First-principles data

| crystal | case | theory | remark | activation barrier from the separately adsorbed reactants [eV] |
|---|---|---|---|---|
| H* + MoI2* → HI* + MoI* on Si-terminated tetragonal MoSi2(112) | - | RPBE//rev-vdW-DF2 | the saddle has no imaginary mode on a rigid slab | 1.83 |
| the reaction HCOOH* + F* → HCOO* + HF* on Mo(110) | - | rev-vdW-DF2 | this method missed its lab check; the top lies below the separated reactants or products | 0.35 |
| *IrHCl2 + *H → *IrCl2 + *H2 on Ir(111) | - | r²SCAN+rVV10//rev-vdW-DF2 | the same calculation in rev-vdW-DF2 missed its lab check; only an estimate, as no saddle converged | 1.63 |
| *CH3C(CH)C(CH)CH3 + *O → *CH3C(C)C(CH)CH3 + *OH on Ru(10-11) | - | optB88-vdW//rev-vdW-DF2 | the same calculation in rev-vdW-DF2 missed its lab check | 1.26 |
| reaction RhCp(CO)2* + O* → Rh(CO)2* + cyclo[CH(O)CHCHCHCH]* on Rh(111) precovered with 10.2 O per nm² | supercell area of 1.57 nm² | optB88-vdW//rev-vdW-DF2 | the same calculation in rev-vdW-DF2 missed its lab check on clean surfaces' barriers; the barrier may be far too high, as the path may not begin at the reactant's lowest pose; the layer rearranges into a higher form than its reference, and a lower one may exist; the barrier may be too low, as DFT didn't follow the whole path; only an estimate, as no saddle converged | 2.91 |
| *CH3C(O)O + *O → *CH2C(O)O + *OH on Co(0001) | - | rev-vdW-DF2 | this method missed its lab check | 1.36 |
| the reaction CuCl* + BH2* → Cu* + BH2Cl* on Cu(111) | - | RPBE//rev-vdW-DF2 | the saddle is only one stage's, and another may be higher; DFT didn't follow the whole path | 0.14 |
| reaction W((CH3)3CN)2(N(CH3)2)2* + O* → W(CH3C(CH2)(CH3)N)((CH3)3CN)(N(CH3)2)2* + OH* on W(110) | - | optB88-vdW//rev-vdW-DF2 | the same calculation in rev-vdW-DF2 missed its lab check | 1.59 |